Calculated properties

According to GGA-PBEsol, the (100) surface of AgIn (P21/m) (6.5 Å film) has a mean NN distance of 2.779 angstrom, a film thickness t from the outermost nuclear positions of 4.424 angstrom and a minimum atomic pair distance r_min of 2.762 angstrom.
According to r²SCAN, a (010) slab of CuFePd3 (Cmcm) (8.9 Å thick film) has a magnetic moment of 0.9 μB per atom.
According to r2SCAN+D3(BJ), K substituting for Rb in vacancy-ordered double perovskite Rb2PtCl6 (Fm-3m) (1 in 8) (remark: doubtful: it includes the strain energy of another functional's geometry) has a substitution energy of 0.2 eV.
At the HSE level, a neutral Ca vacancy (4-fold site) in Ca3TaN3 (Cmcm) (28-atom cell) shows a computed maximum gap around the Fermi energy of 0.998 eV and a computed energy separation between the highest filled and lowest empty states of 0.998 eV.